MoN (molybdenum mononitride) (space group P63/mmc), -0.8% (0001) biaxial strain by r2SCAN → frequency of the lowest Γ-point optical mode (negative values denote imaginary frequencies) 115.0 cm⁻¹
ScAl3C3 (space group P63/mmc) by PBEsol → frequency of the lowest Γ-point optical mode (negative values denote imaginary frequencies) 72.09 cm⁻¹
Mg2Pb (space group P-3m1) by EAM (force field) (remark: doubtful: it relaxed to a cell whose proportions differ from the given one's by over 8%) → frequency of the lowest Γ-point optical mode (negative values denote imaginary frequencies) 62.31 cm⁻¹
ordered IrGe0.25Si0.75 (space group R3) by MACE-MPA-0 (machine-learned potential) → frequency of the lowest Γ-point optical mode (negative values denote imaginary frequencies) 94.63 cm⁻¹